{"formula": "ScBiO3", "sg": "Pnma", "case": "(100) surface, 5.8 Å film", "xc": "DFT-PBEsol", "EA [eV]": 3.02}
{"formula": "Ge3Si7C2", "sg": "Cm, monoclinic", "case": "sulfur dopant on a carbon site (SC) (next to 2 Ge and 2 Si), 1-in-6 replacement", "xc": "DFT-HSE06", "D(E) averaged from about 0.4 eV below to about 0.4 eV above EF [states/eV per atom]": 0.095}
{"formula": "ringwoodite (Mg2SiO4)", "case": "bismuth dopant on a magnesium site (BiMg), 6.25% Bi doping", "xc": "DFT-HSE06", "unit-cell parameter a [Å]": 8.171, "⟨d⟩ from the doped site to its 6 NNs [Å]": 2.340, "lattice volume change on a per-atom basis [%]": 4.158}
{"formula": "double perovskite LiLa2SbO6", "case": "neutral lithium vacancy (VLi), 40-atom cell, chemical potentials of the pure elements", "xc": "SevenNet-0 (machine-learned potential)", "formation enthalpy [eV]": 3.65}
{"formula": "Sc2FePt", "sg": "P4/mmm", "case": "(110) surface, 9.0 Å film", "xc": "DFT-HSE06", "D(E) averaged from about 0.2 eV below to about 0.2 eV above EF [states/eV per atom]": 0.379, "DOS spin polarization near EF [%]": 35.26, "maximum atom-resolved spin moment [μB]": 3.188}
{"formula": "CuZn15", "sg": "P-6m2, hexagonal", "case": "neutral interstitial oxygen (O_{i}), supercell size: 48 atoms", "xc": "WC", "D(E) averaged from about 0.4 eV below to about 0.4 eV above EF [states/eV per atom]": 0.185}
{"formula": "(101) Ta6Mo surface", "sg": "I4/mmm, tetragonal", "case": "9.6 Å thick layer", "xc": "DFT-PBEsol", "D(E) averaged from about 0.2 eV below to about 0.2 eV above EF [states/eV per atom]": 0.904}
{"formula": "(110) V10Co surface", "sg": "C2/m, monoclinic", "case": "7.7 Å thick layer", "xc": "DFT-HSE06", "remark": "doubtful: it includes the strain energy of another functional's geometry", "E_surf [J/m²]": 2.92}
{"formula": "Ba2PtCuSb2", "sg": "P-6m2, hexagonal", "xc": "DFT-PBEsol", "remark": "doubtful", "D(E) averaged from about 0.4 eV below to about 0.4 eV above EF [states/eV per atom]": 0.390}
{"formula": "ScIr3B2", "sg": "P6/mmm, hexagonal", "case": "magnesium dopant on a scandium site (MgSc), 16.7% Mg doping", "xc": "HSE03", "remark": "doubtful: the cell's symmetry or starting geometry may have kept it from a lower structure", "D(E) averaged from about 0.4 eV below to about 0.4 eV above EF [states/eV per atom]": 0.174}
{"formula": "Ru8GeSi7", "sg": "P4/mmm, tetragonal", "case": "neutral silicon vacancy (VSi) (site 1 of 5), supercell size: 32 atoms", "xc": "optB88-vdW", "D(E) averaged from about 0.4 eV below to about 0.4 eV above EF [states/eV per atom]": 0.300}
{"formula": "CsIrS2", "sg": "P63/mmc", "case": "neutral S vacancy, 32-atom cell", "xc": "DFT-r2SCAN", "mean outward relaxation of the nearest neighbours around the defect [Å]": 0.010, "maximum host-atom displacement [Å]": 0.072}
{"formula": "Zr4Ta4Rh", "sg": "I4/mmm, tetragonal", "xc": "r2SCAN+SOC", "V/N [Å³ per atom]": 19.2}
{"formula": "(100) K2AgVSe4 surface", "sg": "Fddd, orthorhombic", "case": "7.3 Å thick layer", "xc": "PET-OMat-S (machine-learned potential)", "E_surf [J/m²]": 0.66}
{"formula": "Zn5STe4", "sg": "Imm2", "case": "(100) surface, 6.3 Å film", "xc": "DFT-HSE06", "calculated band gap [eV]": 2.60}
{"formula": "Mg2NbPd3", "sg": "P4/mmm", "case": "(110) surface, 4.1 Å film", "xc": "DFT-HSE06", "remark": "doubtful: it includes the strain energy of another functional's geometry", "E_surf [J/m²]": 1.53}
{"formula": "Sc4Cu3Ag3", "sg": "Amm2", "xc": "r2SCAN+SOC", "remark": "doubtful: it includes the strain energy of another functional's geometry", "ΔEf [eV/atom]": -0.24}
{"formula": "(110) MgSO4 surface", "sg": "I41/amd, tetragonal", "case": "11.6 Å thick layer", "xc": "DFT-r2SCAN", "valence band maximum below the vacuum level [eV]": 8.32}
{"formula": "Ga3Al2NP4", "sg": "Cm, monoclinic", "xc": "DFT-HSE06", "shortest interatomic distance [Å]": 1.897}
{"formula": "Mg2SnGe2O8", "sg": "C2/m", "xc": "WC", "calculated band gap [eV]": 2.31}
{"formula": "BaSrGa4O8", "sg": "P-31m, trigonal", "case": "neutral barium interstitial (Ba_{i}), 42-atom cell, chemical potentials of the pure elements", "xc": "PBEsol+D3", "remark": "doubtful: it includes the strain energy of another functional's geometry", "formation enthalpy [eV]": 1.17}
{"formula": "Al7P5As2", "sg": "R3m", "case": "neutral Al interstitial, 56-atom cell", "xc": "DFT-r2SCAN", "remark": "doubtful: the moment doesn't fit the electron count, so bands are partly filled on this k-mesh", "calculated largest energy gap near the Fermi level [eV]": 0.480, "calculated electronic gap between occupied and empty levels [eV]": 0.000}
{"formula": "(100) NbRh8 surface", "sg": "I4/mmm, tetragonal", "case": "8.1 Å thick layer", "xc": "DFT-PBEsol", "D(E) averaged from about 0.2 eV below to about 0.2 eV above EF [states/eV per atom]": 1.315}
{"formula": "Cu4MnSe4", "sg": "I-42m", "xc": "DFT-PBEsol", "D(E) averaged from about 0.4 eV below to about 0.4 eV above EF [states/eV per atom]": 0.403, "DOS spin polarization near EF [%]": 67.54, "maximum atom-resolved spin moment [μB]": 3.224}
{"formula": "(11-20) CrTi2ZrN4 surface", "sg": "R3m, rhombohedral", "case": "4.6 Å thick layer", "xc": "BLYP", "E_vac − EF [eV]": 2.77}
{"formula": "CuMnTe2", "sg": "P-4m2, tetragonal", "xc": "rev-vdW-DF2", "D(E) averaged from about 0.4 eV below to about 0.4 eV above EF [states/eV per atom]": 0.447, "DOS spin polarization near EF [%]": 71.88, "maximum atom-resolved spin moment [μB]": 3.899}
{"formula": "(010) Zr2TiC2 surface", "sg": "C2/m, monoclinic", "case": "4.7 Å thick layer", "xc": "PBEsol+DMFT", "long-time d-shell moment in the paramagnet (maximum over sites) [μB]": 0.113, "instantaneous d-shell moment (maximum over sites) [μB]": 1.544, "m*/m_band": 1.054}
{"formula": "CdCu2O3", "sg": "Pmmn, orthorhombic", "xc": "OFR2", "D(E) averaged from about 0.4 eV below to about 0.4 eV above EF [states/eV per atom]": 0.293}
{"formula": "CuTiGe", "sg": "Pnma", "case": "As substituting for Ge, 25% As", "xc": "DFT-HSE06", "D(E) averaged from about 0.4 eV below to about 0.4 eV above EF [states/eV per atom]": 0.460}
{"formula": "RbLiWO4", "sg": "I-4", "case": "(100) surface, 14.4 Å film", "xc": "DFT-PBEsol", "valence band maximum below the vacuum level [eV]": 6.91}
{"formula": "Mo2GaC", "sg": "R3m, rhombohedral", "case": "nitrogen dopant on a carbon site (NC), 1-in-7 replacement", "xc": "DFT-PBEsol", "D(E) averaged from about 0.4 eV below to about 0.4 eV above EF [states/eV per atom]": 0.590}
{"formula": "Pt3Pd2", "sg": "I4/mmm, tetragonal", "xc": "DFT-PBEsol", "bulk modulus [GPa]": 255}